Q: What does GFN1-xTB (tight binding) give for Ga<sub>2</sub>Al<sub>2</sub>NP<sub>3</sub> (Fmm2, orthorhombic)?
A: The total energy with respect to the C2-ordered phase is 3.206 meV atom⁻¹.

Q: What does DFT (PBE) give for ZrGeO4 (P21/m)?
A: The calculated minimum direct energy gap is 3.702 eV.

Task: estimate the DFT (PBEsol) result for W<sub>3</sub>MoGeSi<sub>7</sub> (Imm2, orthorhombic) (biaxially strained by +2.4% in the (001) plane) (remark: doubtful).
Answer: energy difference ΔE with respect to the unstrained lattice 23.40 meV atom⁻¹

Task: estimate the GFN1-xTB (tight binding) result for NbWMo<sub>2</sub>S<sub>8</sub> (niobium tungsten molybdenum sulfide) (P3m1, trigonal) (biaxially strained by +2.25% in the (0001) plane).
Answer: V/N 17.8 Å³ per atom

Task: estimate the rev-vdW-DF2 result for LiF (lithium fluoride) (I4/mmm, tetragonal) (remark: doubtful).
Answer: lattice parameter c 11.26 Å

Q: What does DFT (PBE) give for NbTi<sub>3</sub>Si<sub>2</sub>Ge<sub>2</sub> (Pmmm, orthorhombic) (remark: doubtful: it includes the strain energy of another functional's geometry)?
A: The heat of formation is -0.42 eV/atom.

Task: estimate the DFT (PBEsol) result for BaCaW<sub>2</sub>O<sub>8</sub> (barium calcium tungsten oxide) (I-4, tetragonal) (biaxially strained by -1% in the (001) plane).
Answer: energy difference ΔE with respect to the unstrained lattice 1.342 meV atom⁻¹ and avg. in-plane stress (+ = tension) -1.343 GPa

Q: What does DFT (PBEsol) give for layered lithium cobalt oxide (+1.5% uniaxial strain along [0001]) (remark: doubtful)?
A: The average electronic part of the relative permittivity is 8.758 and the directionally averaged long-wavelength refractive index is 2.959.

Q: What does GFN1-xTB (tight binding) give for SnSi5 (P3m1)?
A: The minimum optical phonon frequency ω<sub>min</sub> at the Γ point (imaginary modes negative) is 51.77 cm⁻¹.

Task: estimate the DFT-LDA result for Co4NiSi10 (R-3m).
Answer: N(E) within ~0.4 eV of E<sub>F</sub> 0.301 states/eV per atom

Task: estimate the PET-MAD-S 1.6 (machine-learned potential) result for Na3V6N11 (P4bm) (+2.4% biaxial strain in the (100) plane).
Answer: V/N 14.6 Å³ per atom

Q: What does WC give for a sheet of FeSe (-1.6% biaxial strain in its plane) (remark: doubtful)?
A: The N(E) within ~0.2 eV of E<sub>F</sub> is 0.733 states/eV per atom.